hydroxyl-terminated α-Al2O3(0001) at a bridging OH coverage of 15.3 nm⁻², F atom (in F4HMoO; bonded to Mo) of the adsorbed product of the step O-MoF5* + H2O → O-MoF4(OH)* + HF (earlier: MoF6 binds at O-H and loses F as HF), adsorbed at a surface density of 0.73 × 10¹⁴ per cm²
functional: r²SCAN+rVV10
remark: the product may have lower forms
length of the F–Mo bond: 1.90 Å
height relative to the topmost heavy atom of the surface before adsorption: 4.2 Å